We ran GGA-PBEsol on tetragonal CoPdNi₂ [I4̄m2] (on the lattice of PtPdNi2) and found that its average DOS within approximately ±0.2 eV of the Fermi level is 1.411 states/eV per atom, its ⟨vF⟩ is 2.415 10⁵ m/s, its spin polarization near the Fermi level is -77.22 %, its maximum local spin moment is 1.912 Bohr magnetons, its unscreened plasma energy averaged over polarisation directions is 5.730 eV and its ab-plane unscreened plasma frequency is 5.852 eV.